Simulation summary

| crystal | system | theory | remark | result |
|---|---|---|---|---|
| V_O defect in amorphous In-Sn oxide, In/Sn = 1/1 | averaged over sites | DD-PBE0 | a learned potential made the glass; not checked against measurements | lowest single-step vacancy migration energy, charge state +2 0.64 eV |
| V_O defect in amorphous In-Ga oxide, In/Ga = 1/5 | averaged over sites | hybrid DFT (HSE06) | a learned potential made the glass; not checked against measurements | lowest single-step vacancy migration energy, charge state +2 0.78 eV |
| interstitial Cl in amorphous InGaZnO4 (cooled at 3 K/ps) | mean over sites | DD-PBE0 | a learned potential made the glass; not checked against measurements; a lower hop is often missed; one hop doesn't show how mobile it is | minimum single-hop activation energy for Cl migration, q = -1 1.15 eV |
| V_O defect in amorphous In-Ge oxide, In/Ge = 5/1 | site-averaged, N = 4, O-site neighbors: 3 In | hybrid DFT (HSE06) | a learned potential made the glass; not checked against measurements | lowest single-step vacancy migration energy, charge state +2 0.70 eV |